compound  case  theory  remark  adsorption energy E_ads (negative = exothermic) [eV]
C2H4 adsorbed on α-cristobalite SiO2(101) with 4.9 single silanols per nm²  coverage 0.61 per nm², intact  r2SCAN+rVV10  this method missed its lab check  -0.34
RuCp2 adsorbed on Si(100)-(2×1), with one H on each dimer atom  not dissociated, surface concentration 0.85E14 cm-2  CCSD(T)-corrected RPA+rSE//r2SCAN+rVV10  not checked against measurements  -0.53